DFT results

Task: estimate the LAK on r2SCAN geometries result for an O atom (bonded to 2 In and 1 Zn; 3.68 Å from the defect) at an O vacancy (charge 0; the missing O was bonded to 3 In; nearest metals In at 1.7 Å, In at 1.8 Å, In at 2.1 Å, Zn at 3.1 Å and In at 3.2 Å) in glassy InGaZnO₄ (remark: such values missed their lab check; a learned potential made the glass).
Answer: nuclear quadrupole coupling constant C_Q of ¹⁷O 3.18 MHz